DFT results

DFT-r2SCAN run on Cu3Au-type PtCu3, Cd dopant on a Cu site, 1 out of 24 finished: substitution energy = -0.03 eV
r2SCAN+rVV10 run on In2GaAs2Sb (P-3m1) finished: density of states within about 0.4 eV of the Fermi level = 0.440 states/eV per atom
DFT-HSE06 run on A-site-ordered perovskite AgCu3V4O12 (remark: doubtful: a missing or small moment may come from starting with too little spin, or none) finished: density of states within about 0.4 eV of the Fermi level = 0.201 states/eV per atom
rev-vdW-DF2 run on Ta2WV3C6 (C2/m), neutral Ta-on-V antisite (site 2 of 2), 24-atom cell, from the pure elements (remark: doubtful: it includes the strain energy of another functional's geometry) finished: formation energy = -0.18 eV
r2SCAN+D4 run on MgAu2Bi (P4/mmm), (110) surface, 4.8 Å film finished: work function = 3.86 eV
TASK run on Mo2SSe2Te, freestanding sheet (remark: doubtful) finished: electron affinity = 3.95 eV
MGGAC run on Hf2ZrS4Se2 (C2) finished: hole mass (harmonic mean over directions) = 0.805 m_e
BEEF-vdW run on W2Rh3Co3 (P-6m2), neutral H interstitial, 24-atom cell finished: density of states within about 0.4 eV of the Fermi level = 0.707 states/eV per atom, spin polarisation near the Fermi level = -8.65 %, net spin moment of the cell = 4.388 μB, largest spin moment on one atom = 0.596 μB
TM run on Ti3Cu2O (P4132), Ni substituting for Cu, 1 in 8 (remark: doubtful: it includes the strain energy of another functional's geometry) finished: substitution energy = -0.36 eV
r2SCAN+SOC run on Ta8Pt (Fmmm) finished: formation energy = -0.17 eV/atom
DFT-PBEsol run on IrNiCu4(101) slab (P4/mmm), 10.1 Å slab finished: work function = 4.85 eV
DFT-r2SCAN run on Ti2NbRu6Al3 (C2/m) finished: density of states within about 0.4 eV of the Fermi level = 0.670 states/eV per atom
rev-vdW-DF2 run on ordered Mo0.25W0.75O3 (Cm) finished: volume = 12.7 Å³/atom
BEEF-vdW run on ordered Hg0.5Zn0.5Se (P-4m2), B dopant on a Zn site, 1 out of 8 finished: substitution energy = 2.71 eV
MS-B86bl run on ScZrRuIr (Imm2) finished: volume = 17.0 Å³/atom
HSE06+D3 run on Al2Si2P3Br3 (P31m), freestanding sheet, 3 layers thick (remark: doubtful) finished: electron affinity = 3.85 eV
DFT-HSE06 run on Hf3Zn3N (Fd-3m) finished: density of states within about 0.4 eV of the Fermi level = 0.492 states/eV per atom
DFT (LDA) run on PtPS (P213), Br dopant on a S site, 1 out of 16 (remark: doubtful: it includes the strain energy of another functional's geometry) finished: substitution energy = 1.46 eV
r2SCAN+rVV10 run on Ti2CrCN2 (I4mm), neutral native N interstitial, 30-site supercell, all Δμ = 0 relative to the elemental phases (remark: not the ground state; doubtful: it includes the strain energy of another functional's geometry) finished: formation energy = 3.25 eV
DFT-HSE06 run on Pd2ZnIn (P4/mmm), neutral Zn vacancy, 32-site supercell, all Δμ = 0 relative to the elemental phases (remark: doubtful: it includes the strain energy of another functional's geometry) finished: formation energy = 1.70 eV
MACE-MPA-0 (machine-learned potential) run on RuInO4 (P2/c) (remark: not the ground state) finished: volume = 12.1 Å³/atom
vdW-DF run on rutile-type CaCl2 finished: formation energy = -2.76 eV/atom; vs lab value: CaCl2 (Pnnm): formation enthalpy -795 kJ/mol (standard enthalpy, from Born-Haber cycle data)
DFT-PBEsol run on Mn6Ga5Al(010) slab (Cmmm), 17.1 Å slab finished: work function = 4.58 eV
DFT-PBEsol run on thortveitite-type In2Si2O7, Mn dopant on an In site, 1 out of 6 finished: substitution energy = 0.68 eV